Computed values

1. Fe3CoPdNi (Cm): DFT-PBEsol minimum interatomic distance 2.456 Å
2. Y2AlSnGe2 (C2/m): DFT-PBE minimum interatomic distance 2.781 Å
3. monoclinic HNaO: DFT-r2SCAN minimum interatomic distance 0.962 Å
4. Ag (C2/m): DFT-PBE minimum interatomic distance 2.909 Å
5. MgO₂Zn (C2/m): DFT-PBE minimum interatomic distance 2.120 Å
6. GaAs (R-3m), (0001) surface, 13.3 Å film: DFT-r2SCAN (remark: doubtful) minimum interatomic distance 2.442 Å
7. GeNbSi₃Ti (C2): DFT-r2SCAN minimum interatomic distance 2.539 Å
8. LuO₄Ta (Pc): DFT (LDA) minimum interatomic distance 1.886 Å
9. As₄Ba₃Zn₂ (C2/m): DFT-PBE minimum interatomic distance 2.512 Å
10. Al₂As₅B₃ (C2): DFT-r2SCAN minimum interatomic distance 2.098 Å
11. GeNiPdSi (P2₁/m): DFT-PBEsol minimum interatomic distance 2.335 Å
12. HfS₄Zr (P2₁/c): DFT-PBEsol minimum interatomic distance 2.497 Å